Simulation summary

When the removal of one surface atom as GeF(g) on Ge(100)-(2×1):Cl (one Cl on each dimer atom) with 3.1 Cl per nm² replaced by F (surface unit cell of 1.28 nm²) is calculated with rev-vdW-DF2//r2SCAN+rVV10 (remark: not checked against measurements; an upper bound), the energy required for removal at the least strongly held site found, any ligands being taken from the surface is 3.62 eV.